Calculated properties

At the DFT-r2SCAN level, PtBe4Al [F-43m] shows an electrical resistivity due to phonon scattering at 300 K in the direction of highest conductivity, calculated with r²SCAN of 16.33 micro-ohm cm, a resistivity ratio of the least conductive to the most conductive direction at the r2SCAN level of 1.00, a phonon-limited resistivity at 77 K from the Ziman formula (r2SCAN) of 1.92 micro-ohm cm, a phonon-limited TCR at 300 K of 0.448 % per K, a Drude mean free time of electrons at 300 K from the r2SCAN functional of 11.3 fs and an intraband plasma energy at the r2SCAN level of 5.14 eV.
At the DFT-r2SCAN level, V4ReSi3 [I4/mcm] shows a pressure coefficient of the highest zone-center phonon frequency of 3.32 cm⁻¹ per GPa, a Grüneisen parameter γ of the highest Γ-point mode of 1.40, a pressure coefficient of the highest-frequency Raman mode of 3.32 cm⁻¹ per GPa, a lowest Grüneisen coefficient of Brillouin-zone-centre vibrations with frequencies exceeding 50 cm⁻¹ of 1.01, a bulk modulus from hydrostatic compression of 222 GPa and a maximum zone-center phonon frequency without the nonanalytic correction of 527 cm^-1.
At the r2SCAN with the gap of VASP's r2SCAN, with independent particles level, titanium niobium oxide (TiNb3O6) [P6322] (gap: own, wavelength: 365, period: 100, width: 30, height: 150) shows a film n at 365 nm of 2.73 and a thin-film extinction coefficient (k) at λ = 365 nm of 1.45.
At the r2SCAN+rVV10 level, the (110) facet of ordered Sr0.5Ca0.5In2SbAs [P21/m] shows a specific surface energy of 0.67 J/m2.
According to DFT-HSE06, CaAgBi [P63mc] (remark: without spin-orbit coupling) has a theoretical bandgap of 0.13 eV.
At the r2SCAN+rVV10 level, ordered Mg0.25Cd0.75Sb2 [C222] shows an average volume per atom of 31.3 Å^3/atom.
According to MPB, on r2SCAN with the gap of HSE06, zinc molybdate (ZnMoO4) [P2/c] has a minimum pitch between two waveguides at 450 nm of 486 nm.
According to r2SCAN+rVV10, the (10-14) facet of lanthanum yttrium telluride (LaY5Te4) [R-3m] has a workfunction of 2.96 eV.